formula	symmetry	case	theory	remark	result
MnFe$_{2}$Ni	P3m1	(11$\bar{2}$0) facet, 3.7 Å thick	DFT (r2SCAN)	doubtful: the cells may differ in a second way, such as a distortion that only some of them made, so their differences needn't come from the stated change	mean distance to the nearest neighbour 2.391 Å; distance between the film's outermost nuclei 2.933 Å; shortest distance between two atoms 2.279 Å
Cu$_{2}$GeS$_{3}$	Imm2	Pt on the Ge site, on 1 of 5 sublattice sites	DFT-PBEsol	-	density of states within about 0.4 eV of the Fermi level 0.269 states/eV per atom
CsVS2	C2/c	(100) surface, 10.2 Å film	PET-OMat-S (machine-learned potential)	-	surface energy 0.19 J/m²
Au$_{2}$Ag	Cmcm	(100) facet, 6.1 Å thick	DFT-PBEsol	-	surface energy 1.20 J/m²
AcLaS4	Cm	(010) surface, 12.9 Å film	v2-sregTM	-	electron affinity 2.71 eV
Mg$_{2}$Sn$_{2}$GeO$_{8}$	C2/m	(100) facet, 5.0 Å thick	DFT (LDA)	-	electron affinity 4.33 eV
Fe$_{3}$Co$_{4}$NiB$_{4}$	Cmm2	Ag on the Fe site (next to 4 B, 8 Co, 1 Fe and 2 Ni), on 1 of 9 sublattice sites	v2-sregTM	-	density of states within about 0.4 eV of the Fermi level 0.706 states/eV per atom; spin polarisation near the Fermi level -43.64 %; net spin moment of the cell 32.11 μB; largest spin moment on one atom 2.395 μB
ZrSn$_{3}$S$_{6}$Se$_{2}$	P3m1	P on the S site (site 4 of 6), on 1 of 18 sublattice sites	r2SCAN+rVV10	-	substitution energy 2.29 eV